Simulation summary

Formula; Space group; Case; Functional; Remark; Result
LiCdInSe3; Cm; -; r2SCAN+rVV10; -; "mass per unit volume 4.90 g/cm^3; energy above the convex hull of competing phases 9 meV atom⁻¹; cohesive energy 3.20 eV per atom"
ordered Mg0.5Zn0.5S(112) surface; P-4m2; -; RPBE; -; *H2O adsorption energy ΔE from RPBE -0.90 eV
In4SnSe8; R3m; -; HSE; -; "calculated direct band gap 0.58 eV; calculated Eg (with SOC) 0.40 eV"
Ti2GaC MAX phase(0001) surface; -; -; r²SCAN; -; E_surf 2.3 J m-2
AgCuZnSiTe4; I-4; temperature: 300, doping: 20; r²SCAN; -; "Nv*K* for electrons (n = 10²⁰ cm⁻³, T = 300 K) 2.3; best-to-worst-axis S²σ ratio at room temperature, at the electron concentration that maximises the best-axis S²σ 1.5; complexity factor (p-type, 10²⁰ carriers/cm³, 300 K) 1.6; peak σS² along the most favourable axis relative to σS² along the least favourable axis at equal p-type doping (300 K) 1.0"
Ca4Ga2N(103) surface; I4_1/amd; -; r²SCAN; perhaps lowered by a distortion; E_surf 0.8 J m-2
ZrSn2F8; C2/m; -; r2SCAN+rVV10; -; ΔHf -3.1 eV per atom
Ba24NiZr5O36; P-3; -; r²SCAN; -; "mass per unit volume 6.08 g/cm^3; energy above the convex hull of competing phases 54 meV atom⁻¹; cohesive energy 5.77 eV per atom"
AgGa2PSe2(001) surface; I-4m2; -; r2SCAN+rVV10; -; valence band maximum below the vacuum level 4.9 eV
Fe5Be; Cmmm; -; r²SCAN; -; ΔHf 0.0 eV per atom
Ag2HgGeSe2S2; C2; -; r2SCAN+rVV10; -; "mass per unit volume 6.07 g/cm^3; energy above the convex hull of competing phases 19 meV atom⁻¹; cohesive energy 3.09 eV per atom"
Ir3Ge7; Im-3m; -; RPBE; -; "DFT (RPBE) adsorption energy for H* -0.10 eV; *OH adsorption energy ΔE from RPBE -0.16 eV; DFT-RPBE adsorption energy of atomic hydrogen minus that of OH 0.06 eV"
ordered CsSe0.5S0.5; P2_1/c; -; G0W0 with spin-orbit coupling; -; calculated VBM–CBM gap 3.7 eV
Mg2Rh3P3; Immm; (001) surface; BEEF-vdW, on RPBE's structures; -; adsorption energy ΔE_ads of CO calculated with the BEEF-vdW functional -0.76 eV
Gd2ZrO5(011) surface; Cmcm; -; r²SCAN; -; E_surf 1.0 J m-2
Zn4BeS5; I-4m2; -; r2SCAN+rVV10; -; "elongation ratio of the Wulff shape 1; flatness of the equilibrium crystal habit 1.01; fractional area of the dominant set of symmetry-equivalent faces on the Wulff polyhedron 69 %; average surface energy γ_avg of the Wulff particle 0.688 J m-2; formation energy E_f of 5 nm NPs -0.904 eV per atom; sphericity of the Wulff shape 0.90"